DFT results

bare Mo(110) slab, RuO4 adsorbed, A = 1.12 nm², P = 10 Pa
functional: transition-state theory on rev-vdW-DF2//r2SCAN+rVV10
remark: this method missed its lab check on desorption
log10 of the equilibrium fractional coverage of the molecular (non-dissociated) precursor state at 250 °C, ignoring its reactions: 0.0

(100) HfF4, ligand transfer F* + GeCl4 → Cl* + GeFCl3, which hands Cl to a top Hf atom (originally bonded to 6 F), 1.52 nm² supercell
functional: transition-state theory on ωB97M-V//r2SCAN+rVV10
remark: r2SCAN+rVV10 missed its lab check on barriers; the products lie above the transition state
log10 of the reaction rate per free site (s⁻¹) from the gas at 1 Torr and 150 °C: -1.6
log10 of the reaction rate per free site (s⁻¹) from the gas at 1 Torr and 250 °C: -1.2
log10 of the reaction rate per free site (s⁻¹) from the gas at 1 Torr and 350 °C: -1.0
log10 of the kinetic constant in s⁻¹ for the adsorbed molecule passing over the barrier at 150 °C: 3.2
log10 of the kinetic constant in s⁻¹ for the adsorbed molecule passing over the barrier at 250 °C: 4.8
log10 of the kinetic constant in s⁻¹ for the adsorbed molecule passing over the barrier at 350 °C: 5.9

amorphous InGaZnO4 (cooled at 3 K/ps), Zn atom (bonded to 4 O; 2.58 Å from the defect) at interstitial H (charge +1; as a hydroxyl; nearest metals Zn at 2.6 Å, Ga at 2.6 Å, Zn at 2.7 Å, In at 2.8 Å and In at 3.2 Å)
functional: LAK on r2SCAN geometries
remark: such values missed their lab check; a learned potential made the glass; includes a lasting rearrangement of the glass; the sign means little, as η is near 1
⁶⁷Zn quadrupolar coupling constant C_Q: -24.6 MHz

Ru(0001) (clean surface), N atom (in C6H14NSi; bonded to 2 C and Si) of reacted SiH3(NiPr2) (split into C6H14NSi (on Ru) and 3 × H (on Ru)), surface coverage 0.99 nm⁻²
functional: r2SCAN ΔSCF on r2SCAN+rVV10 geometries
remark: not checked against measurements; other products may be lower
N 1s core-electron binding energy shift (ΔCEBE) relative to N attached to 2 C and Si in an isolated SiH3(NiPr2) molecule, once the adsorbate-free surface's work function is added: -0.80 eV
initial-state part of the N 1s shift (relative to N bonded to 2 C and Si in gaseous SiH3(NiPr2), after adding the adsorbate-free surface's work function): 1.52 eV
final-state (screening) part of the N 1s shift (relative to N bonded to 2 C and Si in gaseous SiH3(NiPr2), after adding the adsorbate-free surface's work function): -2.32 eV